DFT results

compound & space group & case & theory & remark & result \\
\hline
Zr$_6$C$_5$O & C2/m & - & TM & - & DOS near E$_F$ (about ±0.4 eV) 0.231 states/eV per atom \\
Y$_6$SiAs$_2$Se$_3$ & C2/m & neutral selenium-on-arsenic antisite, 36 atoms/cell & HISS & - & DOS near E$_F$ (about ±0.4 eV) 0.252 states/eV per atom \\
Ca$_2$LaIn$_9$ & P4/mmm & substitutional strontium on the calcium site, on 1 of 4 sublattice sites & HSE12 & - & DOS near E$_F$ (about ±0.4 eV) 0.407 states/eV per atom \\
AuCu$_4$In & F$\bar{4}$3m & substitutional tin on the indium site, on 1 of 4 sublattice sites & r2SCAN & - & DOS near E$_F$ (about ±0.4 eV) 0.334 states/eV per atom \\
WCo$_3$ & I4/mmm & substitutional copper on the cobalt site (site 3 of 3), on 1 of 24 sublattice sites & PBEsol & - & DOS near E$_F$ (about ±0.4 eV) 0.957 states/eV per atom; spin polarization near the Fermi level -4.81 %; total spin magnetic moment of the cell 2.949 μB; maximum atom-resolved spin moment 0.292 μB \\
Ta$_2$MoN$_3$ & Pmc2$_1$ & neutral nitrogen vacancy (next to 5 Ta), 24 atoms/cell & HSE06 & - & DOS near E$_F$ (about ±0.4 eV) 0.403 states/eV per atom \\
Ti$_2$AlC & R$\bar{3}$m & neutral aluminum-on-titanium antisite, 28 atoms/cell & r2SCAN+rVV10 & - & DOS near E$_F$ (about ±0.4 eV) 0.398 states/eV per atom \\
ZrTi4Pt3Si8 & Pm & Pd substituting for Pt (site 2 of 3), 1 in 6 & SG4 & - & DOS near E$_F$ (about ±0.4 eV) 0.543 states/eV per atom \\
TaW$_3$S$_2$Se$_6$ & Pmm2 & substitutional tellurium on the selenium site (site 1 of 3), on 1 of 12 sublattice sites & r2SCAN+rVV10 & - & DOS near E$_F$ (about ±0.4 eV) 0.321 states/eV per atom \\
Ti$_3$Mo$_4$RuN$_8$ & Cm & neutral nitrogen vacancy (site 5 of 8), 32 atoms/cell & HISS & - & DOS near E$_F$ (about ±0.4 eV) 0.243 states/eV per atom \\
La$_2$PdCu$_3$Ge$_4$ & P$\bar{4}$m2 & neutral germanium vacancy (site 2 of 3), 30 atoms/cell & HSE06 & - & DOS near E$_F$ (about ±0.4 eV) 0.354 states/eV per atom \\
ZrCu2Ga & P63/mmc & Ti substituting for Zr, 1 in 8 & BEEF-vdW & - & DOS near E$_F$ (about ±0.4 eV) 0.464 states/eV per atom \\
ZrTiAs$_2$Te$_2$ & Imm2 & neutral tellurium-on-titanium antisite, 30 atoms/cell & mTASK & - & DOS near E$_F$ (about ±0.4 eV) 0.238 states/eV per atom \\
Sc$_8$SeS$_5$ & Immm & - & r2SCAN & - & DOS near E$_F$ (about ±0.4 eV) 0.570 states/eV per atom; Sc$_4$S$_3$–Sc$_4$Se$_3$ mixing energy (Cmmm endmembers as reference) 0.328 meV atom⁻¹ \\
Hf5ZrVN7 & R3m & C substituting for N (site 5 of 7), 14.3% C & LDA & not the ground state; doubtful & DOS near E$_F$ (about ±0.4 eV) 0.410 states/eV per atom \\
Mg2PdNi & P4/mmm & Al substituting for Mg, 1 in 16 & r2SCAN+SOC & - & DOS near E$_F$ (about ±0.4 eV) 0.370 states/eV per atom \\
CoAgAl$_2$ & I$\bar{4}$m2 & substitutional nickel on the cobalt site, on 1 of 9 sublattice sites & r2SCAN & - & DOS near E$_F$ (about ±0.4 eV) 0.396 states/eV per atom \\
Ti6MoCo5 & Immm & Hf substituting for Ti (8-fold site), 1 in 12 & PBEsol & - & DOS near E$_F$ (about ±0.4 eV) 0.891 states/eV per atom; spin polarization near the Fermi level 11.32 %; total spin magnetic moment of the cell 4.017 μB; maximum atom-resolved spin moment 0.618 μB \\
Ta6CN2 & P-3m1 & - & SCAN+rVV10 & - & DOS near E$_F$ (about ±0.4 eV) 0.385 states/eV per atom \\
TaN & P$\bar{6}$2m & substitutional silver on the tantalum site (3-fold site), on 1 of 18 sublattice sites & LDA & - & DOS near E$_F$ (about ±0.4 eV) 0.205 states/eV per atom \\
Ba$_5$Ag$_2$Sn & Fmmm & substitutional lead on the silver site, on 1 of 8 sublattice sites & HSE06 & - & DOS near E$_F$ (about ±0.4 eV) 0.768 states/eV per atom \\
Ta$_2$MoAlN$_2$ & P4/nmm & - & HISS & - & DOS near E$_F$ (about ±0.4 eV) 0.220 states/eV per atom \\
HfZr$_3$NbN$_5$ & Cm & substitutional carbon on the nitrogen site (site 5 of 5), on 1 of 15 sublattice sites & HSE06 & - & DOS near E$_F$ (about ±0.4 eV) 0.274 states/eV per atom \\
RuCo$_2$Ni$_3$Al$_6$ & I4mm & neutral nickel vacancy (site 2 of 3), 24 atoms/cell & rev-vdW-DF2 & - & DOS near E$_F$ (about ±0.4 eV) 0.546 states/eV per atom; total spin magnetic moment of the cell 0.013 μB; maximum atom-resolved spin moment 0.009 μB \\